DFT results

clean TiN(100), (1-ethyl-1,4-cyclohexadiene)(ethylbenzene)ruthenium adsorbed on a full inhibitor layer of acetylacetone (enol) (bound by Hacac → C5H7O2* + ½ H2; 3.4 per nm²), 1.78 nm² cell | r²SCAN+rVV10 (remark: not checked against measurements) | E_ads of the molecule (negative = bound) -0.70 eV
Si0.5Ge0.5(100)-(2×1) slab with one H adsorbed on each atom of the surface dimers, aniline adsorbed, 1.22 nm² cell | HSE06-D3(BJ)//r²SCAN+rVV10 (remark: not checked against measurements; one random arrangement of the alloy) | E_ads of the molecule (negative = bound) -0.51 eV
amorphous WO3 with 4.1 × 10¹⁴ OH/cm² (model of W native oxide), bis(ethylcyclopentadienyl)ruthenium adsorbed on a full inhibitor layer of butylphosphonic acid (bound by BuPO3H2 + OH* → PC4H10O3* + H2O; 1.4 per nm²), 1.46 nm² cell | r²SCAN+rVV10 (remark: not checked against measurements; its electronic state is in doubt; one patch of a glass that a learned potential made) | E_ads of the molecule (negative = bound) -0.95 eV
amorphous SiO2 surface with an OH density of 4.1 nm⁻², H2 adsorbed on a full inhibitor layer of hexamethyldisilazane (bound by SiMe3(NHSiMe3) + H* → SiC3H9* + SiC3H11N; 2.8 per nm²), 1.45 nm² cell | HSE06-D3(BJ)//r²SCAN+rVV10 (remark: r2SCAN+rVV10 missed its lab check on layers' densities and losses; one patch of a glass that a learned potential made; the slab has a lower form) | E_ads of the molecule (negative = bound) -0.05 eV
bare (111) face of copper, tetrakis(dimethylamido)hafnium adsorbed on a full inhibitor layer of 1-hexyne (bound by BuCCH → C6H9* + ½ H2; 6.1 per nm²), less one molecule per cell,, 1.48 nm² cell | rev-vdW-DF2//r²SCAN+rVV10 (remark: not checked against measurements; the reference layer relaxed to a lower form) | E_ads of the molecule (negative = bound) -0.71 eV
bare W(110), Mo(CO)6 adsorbed on a full inhibitor layer of 1-hexyne (bound by BuCCH → C6H9* + ½ H2; 5.4 per nm²), less one molecule per cell,, 1.48 nm² cell | r²SCAN+rVV10 (remark: not checked against measurements; its electronic state is in doubt) | E_ads of the molecule (negative = bound) -0.48 eV
bare (110) face of molybdenum, GaCl3 adsorbed on a full inhibitor layer of butanethiol (bound by BuSH → C4H9S* + ½ H2; 5.9 per nm²), less one molecule per cell,, 1.54 nm² cell | r²SCAN+rVV10 (remark: not checked against measurements) | E_ads of the molecule (negative = bound) -0.38 eV
amorphous HfO2 with 6.7 OH per nm², (cyclopentadienyl)tris(dimethylamido)hafnium adsorbed on a full inhibitor layer of butylamine (bound by BuNH2 + OH* → C4H10N* + H2O; 4.2 per nm²), 1.19 nm² cell | HSE06-D3(BJ)//r²SCAN+rVV10 (remark: not checked against measurements; one patch of a glass that a learned potential made) | E_ads of the molecule (negative = bound) -0.84 eV
a-Si3N4 with an areal density of 4.3 per nm² for NH2 and 4.3 per nm² for NH, (cyclopentadienyl)tris(dimethylamido)hafnium adsorbed on a full inhibitor layer of acetylacetone (enol) (bound by Hacac + NH2* → C5H7O2* + NH3; 3.4 per nm²), less one molecule per cell,, 1.16 nm² cell | ωB97M-V//r²SCAN+rVV10 (remark: not checked against measurements; one patch of a glass that a learned potential made; the slab has a lower form) | E_ads of the molecule (negative = bound) -1.06 eV
bare Ru(0001), TiCl4 adsorbed on a full inhibitor layer of acetylacetone (enol) (bound by Hacac → C5H7O2* + ½ H2; 2.5 per nm²), 1.57 nm² cell | rev-vdW-DF2//r²SCAN+rVV10 (remark: not checked against measurements) | E_ads of the molecule (negative = bound) -0.66 eV
Cu2O(100) with 5.6 bridging OH per nm² (a model of copper's native oxide), carrying the product of Mo(CO)6 → Mo(CO)5* + CO, H2 adsorbed, 1.43 nm² cell | HSE06-D3(BJ)//r²SCAN+rVV10 (remark: not checked against measurements) | E_ads of the molecule (negative = bound) -0.11 eV
a-TiO2 (4.1 OH nm⁻²) with adsorbed Mo(CO)5 formed from Mo(CO)6 by release of CO, H2 adsorbed, 1.46 nm² cell | ωB97M-V//r²SCAN+rVV10 (remark: not checked against measurements; one patch of a glass that a learned potential made) | E_ads of the molecule (negative = bound) -0.08 eV
bare (111) face of iridium, H2 adsorbed, 1.02 nm² cell | RPBE//r²SCAN+rVV10 (remark: not checked against measurements) | E_ads of the molecule (negative = bound) 0.05 eV
bare tetragonal W2N(001), of the β-Mo2N type, (dimethylamino)trimethylsilane adsorbed, 1.46 nm² cell | optB88-vdW//r²SCAN+rVV10 (remark: not checked against measurements; its electronic state is in doubt; the slab has a lower form) | E_ads of the molecule (negative = bound) -1.49 eV
amorphous Al2O3 surface with an OH density of 7.2 nm⁻², MoCl5 adsorbed, 1.11 nm² cell | r²SCAN+rVV10 (remark: not checked against measurements; includes a rearrangement of the surface; one patch of a glass that a learned potential made; the reference surface relaxed to a lower form; the slab has a lower form) | E_ads of the molecule (negative = bound) -1.99 eV